Calculated properties

Calculations on a C atom (bonded to 3 H and C; one of 2 alike) of intact adsorbed Ru(EtCp)2 on bare cubic TaN(100), distorted (coverage 0.65 per nm²) with r²SCAN ΔSCF on r²SCAN+rVV10 geometries (remark: its lab check passed, but had no case like this; the thin slab distorts; the surface is metastable, as it has a lower form; a lower magnetic state wasn't used; partly dissociated, with a bond stretched by over 18%; the slab is probably too thin, so it may be 0.4 eV off; a bond of the surface opens; the hole is probably overscreened in this small cell; a charge-transfer final state, so the main line may lie higher) yield a core-level C 1s binding energy (from the Fermi level, calibrated to one measured line) of 285.97 eV.
Calculations on a C atom (bonded to 3 H and N; C-N 1.45 Å; one of 9 alike) of intact adsorbed Ta(NMe2)5 on hydroxylated monoclinic ZrO2(-111), with 4.5 bridging OH per nm² (coverage 0.75 per nm²) with HSE06 ΔSCF on r²SCAN+rVV10 geometries (remark: its lab check passed, but had no case like this; at best metastable, as a reacted form is lower; a bond of the surface opens) yield a core-level C 1s binding energy (from the vacuum level of the adsorbate-free surface, calibrated to one measured line) of 289.57 eV.